Formula & Space group & Theory & Mean distance from the Ta site to its 8 nearest neighbours [Å] \\
\hline
Ta$_3$W$_6$Mo$_2$ & C2/m, No. 12 & DFT (r2SCAN) & 2.773 \\
TaAsP & P2/c, No. 13 & DFT (r2SCAN) & 2.652 \\